Calculated properties

Q: What does r²SCAN give for the 119Sn Mössbauer spectrum of SrCaSn (P21/m)?
A: The mean isomer shift against CaSnO3 or SnO2 is 1.79 mm/s.

Q: What does r²SCAN give for CRhV2 (P63/mmc)?
A: The resistivity times mean free path along worst axis is 10.9 ×10⁻¹⁶ Ω m².